1. adsorbed Ni(CH2CHCH) on Ni(111): rev-vdW-DF2 shortest bond from adsorbate Ni to surface Ni 2.30 Å, shortest bond from adsorbate C to surface Ni 2.00 Å, shortest bond from adsorbate H to surface Ni 1.83 Å, Ni-C bond length within the adsorbate 1.95 Å, longest C-H bond length within the adsorbate 1.14 Å, longest C-C bond length within the adsorbate 1.45 Å
2. dissociative electron attachment to gas-phase TaO(OH)2 forming OH⁻ and TaO(OH): PBE0-D3(BJ)//ωB97X-D3(BJ) (remark: not checked against measurements) thermochemical threshold energy at 0 K 3.91 eV
3. Pd at the (10-12)[1-210] symmetric tilt grain boundary of hcp Ru, one solute atom per 0.69 nm²: GGA-PBEsol (remark: the same calculation in r2SCAN missed its lab check) segregation energy from a substitutional site in bulk Ru (negative if bound) (most stable site) -0.30 eV
4. Nb at the Σ3 (110) twist grain boundary in bcc Mo, one solute atom per 0.84 nm²: r2SCAN meta-GGA (remark: only its sign was checked against measurements) Rice-Wang change in the work of separation per solute atom (negative if embrittling) (solute at its most stable site on either fracture surface) -0.24 eV, change in the work of separation per area (solute at its most stable site on either fracture surface) -0.05 J/m²
5. amorphous indium gallium zinc oxide with an atomic ratio of In:Ga:Zn = 3:1:2, O atom (bonded to 2 In and 2 Zn; 3.18 Å from the defect) at an O vacancy holding one H (charge -1; as H on metal; the missing O was bonded to 3 In and 1 Zn; nearest metals Zn at 1.7 Å, In at 2.1 Å, In at 2.4 Å, In at 2.5 Å and In at 3.5 Å): r2SCAN meta-GGA (remark: not checked against measurements; a learned potential made the glass; it may ionize in a larger cell; metals trap two of the electrons, and in HSE06 such forms are almost never as stable as charge +1; without the cell's charged background, about 0.2 eV higher per unit of positive charge; with the core hole its sign may differ) initial-state O 1s binding-energy shift (relative to its element's mean in the defect-free film) -0.05 eV, initial-state O 1s binding-energy shift (relative to the same atom without the defect) -0.14 eV
6. monolayer PtS2 on a polar monolayer of α-In2Se3-type Ga2S3, 1×1 on 1×1 cells, the polar layer strained to fit, the polar layer's dipole away from PtS2, which lies on its sixfold side: HSE06-D3(BJ) on r2SCAN+rVV10 geometries (remark: not checked against measurements) electrostatic potential step (vacuum above minus below) -1.832 V
7. InGaZnO4 (P2/m), interstitial N, with its cations ordered, net spin 2 μB at charge +1 and 1 μB at charge 0, in a metastable form at charge +1: DD-r2SCAN (remark: one charge is never the lowest (negative U); such values missed their lab check) emission width at 0 K (hole capture at charge 0) 0.51 eV
8. amorphous Ta2O5 with 4.7 OH per nm², reaction O-H* + AlMe2Cl → O-AlMeCl* + CH4 (first ligand exchange), 1.27 nm² cell: r2SCAN+rVV10 (remark: this method missed its lab check on barriers; one patch of a glass that a learned potential made; other bonds change too) activation barrier (from the adsorbed state) 0.64 eV
9. monoclinic (P21/c) ZrO2 where La and Ga occupy 3.12% and 3.12% of the cation sites and compensating vacancies occupy 1.56% of the O sites, stress-free, one quasi-random Zr30LaGaO63 cell: GGA-PBEsol (remark: not checked against measurements) energy relative to the polar Pca21 phase -34.2 meV per formula unit
10. cobalt metal (No. 194), in compression along [0001], other stresses relaxed: GGA-PBEsol true compressive stress (at 0.8% compressive strain) 3.47 GPa, true compressive stress (at 2% compressive strain) 8.82 GPa, true compressive stress (at 4% compressive strain) 18.3 GPa, true compressive stress (at 6% compressive strain) 28.1 GPa, true compressive stress (at 8% compressive strain) 37.7 GPa, true compressive stress (at 10% compressive strain) 44.7 GPa
11. reaction Rh(CH2CHCHCH2)(Cp)* + O* → Rh(cyclo[CCHCHCHCH])(CH2CHCHCH2)* + OH* on Rh(211): rev-vdW-DF2 (remark: this method puts whole depositions too far uphill) reaction energy (each species adsorbed separately) -1.10 eV
12. aqueous-phase [Ga(C3H2O4)(H2O)4]+, octahedral, singlet, ligand bound by 2 carboxyl O; ligand, in any protonation state: malonate: ωB97M-V/SMD//B3LYP-D4 with no outer waters intrinsic atomic orbital charge on Ga 1.36 e, intrinsic atomic orbital charge on the malonate ligand -1.31 e, mean intrinsic atomic orbital charge per water ligand 0.24 e, intrinsic atomic orbital charge on the most positive H 0.453 e
13. 3C-carborundum, C_i, in its lowest form at each charge: HSE06 hybrid DFT (remark: not checked against measurements) change in formation energy at a hydrostatic volume change of -1.5% (charge +2, Fermi level at the valence band top) 245 meV, change in formation energy at a hydrostatic volume change of +1.5% (charge +2, Fermi level at the valence band top) -238 meV, change in formation energy at -2% biaxial strain in the (001) plane in the most favourable orientation (charge +2, Fermi level at the valence band top) 450 meV, change in formation energy at +2% biaxial strain in the (001) plane in the most favourable orientation (charge +2, Fermi level at the valence band top) -192 meV, change in formation energy at -1% strain under uniaxial stress along [110] in the most favourable orientation (charge +2, Fermi level at the valence band top) 213 meV, change in formation energy at +1% strain under uniaxial stress along [110] in the most favourable orientation (charge +2, Fermi level at the valence band top) -58 meV
14. Al(CH3)3(ads) → Al(CH3)2(ads) + CH3(ads) on Al3Ta(110) with Al termination: r2SCAN+rVV10//rev-vdW-DF2 (remark: this method puts whole depositions too far uphill) reaction energy (each species adsorbed separately) 0.34 eV
15. borophosphosilicate glass with a 3:2:14 molar ratio of boron to phosphorus to silicon (model composition Si28B6P4O75), reaction P=O + NH3 → P(NH2)-OH of one molecule with one P=O bond, at one 1.45 Å bond picked as typical, with the attacked P bonded to O at 1.45, O at 1.57, O at 1.57 and O at 1.60 Å, and the double bond's O to 1 P: r2SCAN+rVV10 (remark: this method missed its lab check on reaction energies; the glass is a bond-switching model) free energy of reaction (each gas at 1 bar, 25 °C) 1.28 eV, free energy of reaction (each gas at 1 bar, 400 °C) 1.93 eV, free energy of reaction (each gas at 1 bar, 900 °C) 2.75 eV
16. SiMe3(OH) adsorbed on β-Si3N4(0001) with 6.0 NH2 and 6.0 NH per nm², coverage 0.67 per nm², intact: RPBE-D3//r2SCAN+rVV10 (remark: not checked against measurements) adsorption energy (negative if bound) -0.73 eV